{"formula": "amorphous SiO2 with 4.1 OH per nm²", "case": "reaction C4H11O2Si* + H2 → C4H12O2Si + H* at a full inhibitor layer of butyltrihydroxysilane (bound by Si(nBu)(OH)3 + H* → SiC4H11O2* + H2O; 2.8 per nm²), 1.45 nm² cell, gas at 10 Pa", "xc": "transition-state theory on ωB97M-V//r2SCAN+rVV10", "remark": "r2SCAN+rVV10 missed its lab check on layers' densities and losses; one patch of a glass that a learned potential made; the slab has a lower form", "log10 of net reaction events per site per second at 150 °C, disregarding competing reactions": -29.5, "log10 of net reaction events per site per second at 250 °C, disregarding competing reactions": -23.3, "log10 of net reaction events per site per second at 350 °C, disregarding competing reactions": -19.2, "log10 of net reaction events per site per second at 450 °C, disregarding competing reactions": -16.1}
{"formula": "clean W(110)", "case": "reaction Hf(NMe2)4 → Hf(NMe2)3* + NMe2* (Hf(NMe2)4 = tetrakis(dimethylamido)hafnium) at a full inhibitor layer of 1-hexene (bound by BuCHCH2 → C6H11* + ½ H2; 3.4 per nm²), cell footprint 1.48 nm², gas pressure set to 10 Pa", "xc": "transition-state theory on optB88-vdW//r2SCAN+rVV10", "remark": "not checked against measurements; from a constrained structure, not a true saddle; the final products' energy is unknown; with estimated vibrations", "log10 of net reaction events per site per second at 150 °C, disregarding competing reactions": -39.8, "log10 of net reaction events per site per second at 250 °C, disregarding competing reactions": -33.6, "log10 of net reaction events per site per second at 350 °C, disregarding competing reactions": -29.3}
{"formula": "clean Cu(111)", "case": "reaction Ta(NtBu)(NMe2)3 → C10H26N4Ta* + H* (by C-H scission; Ta(NtBu)(NMe2)3 = (tert-butylimido)tris(dimethylamido)tantalum) at a full inhibitor layer of butanethiol (bound by BuSH → C4H9S* + ½ H2; 6.1 per nm²), less one molecule per cell,, cell footprint 1.48 nm², gas pressure set to 10 Pa", "xc": "transition-state theory on optB88-vdW//r2SCAN+rVV10", "remark": "not checked against measurements; a product has no bond to the surface, and might desorb; a surface atom is drawn up, over an unknown barrier; an unconfirmed saddle; assumes that the H is carried off; its electronic state is in doubt; with estimated vibrations", "log10 of net reaction events per site per second at 150 °C, disregarding competing reactions": -23.9, "log10 of net reaction events per site per second at 250 °C, disregarding competing reactions": -20.3, "log10 of net reaction events per site per second at 350 °C, disregarding competing reactions": -17.8}
{"formula": "clean Rh(111)", "case": "reaction [C4H9S]* + HfCl4 → Cl* + [C4H9S]HfCl3 at a full inhibitor layer of butanethiol (bound by BuSH → C4H9S* + ½ H2; 7.0 per nm²), less one molecule per cell,, cell footprint 0.99 nm², gas pressure set to 10 Pa", "xc": "transition-state theory on optB88-vdW//r2SCAN+rVV10", "remark": "not checked against measurements; a higher saddle may lie on the way; from a constrained structure, not a true saddle; its electronic state is in doubt; r2SCAN+rVV10's magnetism here may be an artefact; the reference layer relaxed to a lower form; the separated products may be too high; with estimated vibrations", "log10 of net reaction events per site per second at 150 °C, disregarding competing reactions": -31.8, "log10 of net reaction events per site per second at 250 °C, disregarding competing reactions": -25.9, "log10 of net reaction events per site per second at 350 °C, disregarding competing reactions": -21.8}
{"formula": "bare (100) face of TiN", "case": "reaction Cu(dmap)2 → Cu(dmap)* + dmap* (Cu(dmap)2 = bis(1-dimethylamino-2-propoxo)copper), simulation cell cross-section 1.78 nm²", "xc": "rev-vdW-DF2//r2SCAN+rVV10", "remark": "not checked against measurements; a structure isn't fully relaxed", "final-state energy with products adsorbed, relative to reactants at infinite separation [eV]": -3.80}
{"formula": "Si(100)-(2×1), with one NH2 and one H on each dimer, and every NH2 on the same side of the row", "case": "reaction Si-H* + MoCl5 → Si-Cl* + MoHCl4 at a full inhibitor layer of butanethiol (bound by BuSH + NH2* → C4H9S* + NH3; 3.4 per nm²), less one molecule per cell,, 1.18 nm² cell", "xc": "r2SCAN+rVV10", "remark": "an electron may have moved between the precursor and the surface", "Si–Cl distance between the reacting atoms in the transition state [angstrom]": 2.44, "Mo–H distance between the reacting atoms in the transition state [angstrom]": 1.91, "Si–H distance between the reacting atoms in the transition state [angstrom]": 1.63, "Mo–Cl distance between the reacting atoms in the transition state [angstrom]": 2.53}
{"formula": "amorphous HfO2 with 6.7 OH per nm²", "case": "(cyclopentadienyl)indium adsorbed, 1.19 nm² cell", "xc": "optB88-vdW//r2SCAN+rVV10", "remark": "not checked against measurements; one patch of a glass that a learned potential made", "E_ads of the molecule (negative = bound) [eV]": -0.94}
{"formula": "clean Mo(110)", "case": "reaction C12H28NSi* → CH2* + C11H26NSi* at a full inhibitor layer of (dimethylamino)dimethyl(octyl)silane (bound by SiMe2(nOct)(NMe2) → SiC12H28N* + ½ H2; 2.6 per nm²), simulation cell cross-section 1.54 nm²", "xc": "transition-state theory on r2SCAN+rVV10", "remark": "this method missed its lab check on layers' densities and losses; an unconfirmed saddle; faster ways of decomposing weren't searched; the product can fall back, so it assumes a further step that takes 1 s; the products may lie far above their lowest places; with estimated vibrations", "log10 of net reaction events per site per second at 150 °C, disregarding competing reactions": -2.8, "log10 of net reaction events per site per second at 250 °C, disregarding competing reactions": -2.2, "log10 of net reaction events per site per second at 350 °C, disregarding competing reactions": -1.9, "log10 of net reaction events per site per second at 450 °C, disregarding competing reactions": -1.6}
{"formula": "amorphous Ta2O5 with 4.7 OH per nm²", "case": "reaction MoCl5 → MoCl4* + Cl* at a full inhibitor layer of trimethoxy(propyl)silane (bound by Si(nPr)(OMe)3 + H* → SiC5H13O2* + CH4O; 1.6 per nm²), 1.27 nm² cell", "xc": "rev-vdW-DF2//r2SCAN+rVV10", "remark": "not checked against measurements; in the adsorbed product the ligand only bridges to the surface; one patch of a glass that a learned potential made; the slab has a lower form", "final-state energy with products adsorbed, relative to reactants at infinite separation [eV]": -1.01}
{"formula": "bare Pt(111)", "case": "H2O adsorbed on a full inhibitor layer of 3-hexyne (bound by hexyne → C6H9* + ½ H2; 3.0 per nm²), 1.67 nm² cell, gas at 10 Pa", "xc": "transition-state theory on optB88-vdW//r2SCAN+rVV10", "remark": "r2SCAN+rVV10 missed its lab check on layers' densities and losses", "log10 of the fractional coverage of physisorbed or chemisorbed intact molecules in equilibrium with the gas at 250 °C, not counting reactions": -7.4}
{"formula": "clean Ru(0001)", "case": "dicobalt hexacarbonyl tert-butylacetylene adsorbed on a full inhibitor layer of (dimethylamino)trimethylsilane (bound by SiMe3(NMe2) → SiC5H14N* + ½ H2; 1.9 per nm²), simulation cell cross-section 1.57 nm²", "xc": "rev-vdW-DF2//r2SCAN+rVV10", "remark": "not checked against measurements; it binds more strongly between the inhibitors", "E_ads of the molecule (negative = bound) [eV]": -0.54}
{"formula": "H-terminated Co(0001) with one H atom in every fcc hollow", "case": "MoO2Cl2 adsorbed, simulation cell cross-section 0.84 nm²", "xc": "r2SCAN+rVV10", "difference in cell dipole moment, after minus before adsorption (positive if its positive end points outward) [e Å]": -0.13, "adsorption-induced change in work function, ΔW [eV]": 0.27, "zero-point energy correction to the adsorption energy [eV]": 0.01, "molar entropy of adsorption (harmonic) at 250 °C and 1 bar [J/(mol K)]": -156}
{"formula": "wz-CoO(0001) with 5.7 bridging OH nm⁻², as a model of the native oxide on cobalt", "case": "reaction C2H5O* + H2 → EtOH + H* at a full inhibitor layer of ethanol (bound by EtOH + OH* → C2H5O* + H2O; 5.7 per nm²), simulation cell cross-section 1.40 nm²", "xc": "HSE06-D3(BJ)//r2SCAN+rVV10", "remark": "r2SCAN+rVV10 missed its lab check on layers' densities and losses; the reference surface relaxed to a lower form", "apparent activation energy relative to the separated reactants [eV]": 0.58, "final-state energy with products adsorbed, relative to reactants at infinite separation [eV]": 0.32, "E(separated products) − E(separated reactants) [eV]": 1.19, "ΔE_rxn (separated reactants → separated products, surface annealed) [eV]": 1.06, "product desorption energy [eV]": 0.88}
{"formula": "amorphous-like RuO₂ layer on Ru(0001) with 3.8 surface OH per nm² (modelling Ru's native oxide)", "case": "reaction RuCpEt(CO)2 → RuC7H5O2* + C2H5* (RuCpEt(CO)2 = dicarbonyl(cyclopentadienyl)(ethyl)ruthenium), cell footprint 1.57 nm², gas pressure set to 10 Pa", "xc": "transition-state theory on optB88-vdW//r2SCAN+rVV10", "remark": "r2SCAN+rVV10 missed its lab check on sticking probabilities; its electronic state is in doubt; one patch of a glass that a learned potential made", "log10 of net reaction events per site per second at 150 °C, disregarding competing reactions": -2.5, "log10 of net reaction events per site per second at 250 °C, disregarding competing reactions": -2.0, "log10 of net reaction events per site per second at 350 °C, disregarding competing reactions": -1.6, "log10 of net reaction events per site per second at 450 °C, disregarding competing reactions": -2.4}
{"formula": "NH₂/NH-terminated amorphous Si₃N₄ (4.3 NH₂/nm², 4.3 NH/nm²)", "case": "reaction [C6H12BO2]* + Ru(tmm)(CO)3 → [C6H12BO2]Ru(tmm)(CO)2* + CO (Ru(tmm)(CO)3 = tricarbonyl(trimethylenemethane)ruthenium) at a full inhibitor layer of pinacolborane (bound by HBpin + H* → BC6H12O2* + H2; 1.7 per nm²), less one molecule per cell,, cell footprint 1.16 nm², gas pressure set to 10 Pa", "xc": "transition-state theory on HSE06-D3(BJ)//r2SCAN+rVV10", "remark": "not checked against measurements; its edge-sharing tetrahedra may be unusually reactive; one patch of a glass that a learned potential made; the slab has a lower form; with estimated vibrations", "log10 of net reaction events per site per second at 150 °C, disregarding competing reactions": -15.8, "log10 of net reaction events per site per second at 250 °C, disregarding competing reactions": -12.8, "log10 of net reaction events per site per second at 350 °C, disregarding competing reactions": -10.7}